Computed values

| Formula | Space group | Case | Method | Remark | Result |
|---|---|---|---|---|---|
| a-InZnO (In:Zn = 1:1) | - | metal with a share of the trapped electrons at interstitial H (charge -1; with two electrons trapped on metals) | LAK ΔSCF on r2SCAN geometries | not checked against measurements; a learned potential made the glass; without the cell's charged background, about 0.2 eV higher per unit of positive charge; most sites may ionize in a larger cell; some sites aren't minima in HSE06; most sites include a lasting rearrangement of the glass; most sites are probably less stable than at charge +1 | core-level In 3d binding-energy shift (relative to its element's mean in the defect-free film, mean over 21 sites where that is In) -0.34 eV; core-level In 3d binding-energy shift (relative to its element's mean in the defect-free film, lowest of 21 sites where that is In) -0.90 eV; core-level In 3d binding-energy shift (relative to its element's mean in the defect-free film, highest of 21 sites where that is In) -0.04 eV; core-level In 3d binding-energy shift (relative to its element's mean in the defect-free film, mean over the 6 sites where it's bonded to 3 O) -0.26 eV; core-level In 3d binding-energy shift (relative to its element's mean in the defect-free film, mean over the 10 sites where it's bonded to 4 O) -0.39 eV; core-level In 3d binding-energy shift (relative to its element's mean in the defect-free film, mean over the 5 sites where it's bonded to 5 O) -0.34 eV |
| monoclinic HfO2 | P21/c | lithium at the hafnium position, charge -2, spin 1/2, about C1 symmetry, nucleus: O with 3 Hf at 2.04 to 2.18 Å, 2.73 Å from the atom with the most spin | HSE06 | this charge is never the stable one | principal ¹⁷O hyperfine value (smallest in size) -2.51 MHz; principal ¹⁷O hyperfine value (middle in size) -2.86 MHz; principal ¹⁷O hyperfine value (largest in size) -22.9 MHz; core-polarization part of the isotropic ¹⁷O hyperfine coupling 5.50 MHz |
| amorphous oxide with a metal composition of In:Ga:Zn = 3:1:2 | - | Ga atom (bonded to 4 O at 1.82 to 1.88 Å) (the lower in coupling of 2 such), defect-free, quenched sample 2 | r2SCAN | such values missed their lab check; a learned potential made the glass | quadrupole coupling C_Q of ⁷¹Ga 11.2 MHz; field-gradient asymmetry η 0.41 |
| gaseous TaH3 | - | name: tantalum trihydride | ωB97M-V//ωB97X-D3(BJ) | - | ground-state spin multiplicity 3 |
| Mo(N(CH3)2)4* → Mo(CH3NCH2)(N(CH3)2)3* + H* on O-precovered Mo(110) (11.4 O/nm²) | - | 1.75 nm² cell | r2SCAN+rVV10//rev-vdW-DF2 | the same calculation in rev-vdW-DF2 missed its lab check on clean surfaces' barriers; the layer has a lower arrangement that the search missed; any barrier to entering the layer is left out | energy of the transition state relative to the gas-phase reactant -1.79 eV |
| Ca–Ta pair (neutral atoms, isolated) | - | lowest electronic state found, classical scattering by the repulsive part of the potential, Ca striking Ta at rest, by laboratory energy | scalar-relativistic r2SCAN | not checked against measurements | nuclear stopping cross section (at 122 eV) 153 eV Å²; nuclear stopping cross section (at 366 eV) 286 eV Å²; nuclear stopping cross section (at 1221 eV) 522 eV Å²; nuclear stopping cross section (at 3664 eV) 820 eV Å² |
| a-InGaO (In:Ga = 1:2) | - | Ga atom (neighbours O at 1.82, 1.87 and 1.90 Å; nearest metal Ga at 3.11 Å; 1.67 Å from the defect) with the most spin in its sphere at an O vacancy (charge +1; the missing O was bonded to 1 In and 2 Ga; nearest metals Ga at 1.7 Å, In at 2.1 Å, Ga at 2.5 Å, In at 3.1 Å and Ga at 3.6 Å) | r2SCAN | not checked against measurements; a learned potential made the glass; this method's Ga and In couplings were 30 to 70% too small in two measured radicals; the isotropic part lacks core polarization; this form is never the stable one in HSE06 | isotropic ⁶⁹Ga hyperfine coupling 1382 MHz; principal ⁶⁹Ga hyperfine value (smallest in size) 1323 MHz; principal ⁶⁹Ga hyperfine value (middle in size) 1325 MHz; principal ⁶⁹Ga hyperfine value (largest in size) 1497 MHz |
| clean (110) surface of NiAl | - | C atom (bonded to H and 2 C, and to Ni of the surface; one of 2 alike) of intact adsorbed thiophene, coverage 1.08 per nm² | PBEsol ΔSCF on r2SCAN+rVV10 geometries | its lab check passed, but had no case like this | core-level C 1s binding energy (from the Fermi level, calibrated to one measured line) 284.53 eV |
| Ti adatom on a free-standing 1H-WSe2 monolayer containing a single top-layer Se vacancy | - | at the transition state for passing through | r2SCAN+rVV10 | - | deformation energy of the sheet 5.75 eV |
| wurtzite GaN | - | lithium at the gallium position, charge -1, spin 1/2, about C3v symmetry | r2SCAN on HSE06 geometries | - | net spin on all the Ga atoms -0.03 electrons; net spin on all the Li atoms 0.01 electrons; net spin on all the N atoms 1.01 electrons |
| reaction Al(Me-amd)I* → Al(Me-amd)* + I* on Al-terminated θ-CuAl2(001) | - | Me-amd: N,N'-dimethylacetamidinate | RPBE//rev-vdW-DF2 | this method puts whole depositions too far uphill | reaction energy (each species adsorbed separately) 0.49 eV |
| Ni1 Si1 | Pnma | oxygen interstitial | RPBE | not checked against measurements | formation energy relative to that of O's most stable site (extreme Ni-rich limit, where a native defect costs no energy) 0.39 eV; formation energy relative to that of O's most stable site (extreme Si-rich limit, where a native defect costs no energy) 1.93 eV; formation energy relative to that of O's most stable site (chemical potentials midway between their two extremes) 0.99 eV |
| Hf3 P2 | Pnma | r2SCAN structure, axes b < c < a | r2SCAN+SOC | - | ballistic conductance per area (across the (111) plane) 0.233 ×10¹⁵ S/m² |
| amorphous oxide with a metal composition of In:Ga:Zn = 2:1:1 | - | O atom (bonded to 2 In, 1 Ga and 1 Zn; 3.13 Å from the defect) at an O vacancy holding two H (charge 0; as two H on metals; the missing O was bonded to 1 In, 1 Ga and 2 Zn; nearest metals In at 1.9 Å, Ga at 2.0 Å, Zn at 2.1 Å, Zn at 2.2 Å and Zn at 3.6 Å) | HSE06 on r2SCAN geometries | such values missed their lab check; a learned potential made the glass | quadrupole coupling C_Q of ¹⁷O -1.51 MHz |
| polar orthorhombic (Pca21) ZrO2 with Ti on 6.25% of the cation sites | - | (001) film at 0% biaxial strain, one quasi-random Zr30Ti2O64 cell, uniform polarization reversal through the tetragonal structure | LDA | the same calculation in r2SCAN+rVV10 missed its lab check; real films switch at far lower fields | intrinsic coercive field from the path's steepest slope (forward) 8.7 MV/cm; intrinsic coercive field from the path's steepest slope (backward) 10.8 MV/cm |
| Al(Me-amd)(C2H5)2* → Al(C2H5)2* + Me-amd* on Al/Ir-terminated IrAl(110) | - | Me-amd: N,N'-dimethylacetamidinate | r2SCAN+rVV10//rev-vdW-DF2 | this method puts whole depositions too far uphill | reaction energy (each species adsorbed separately) -0.30 eV |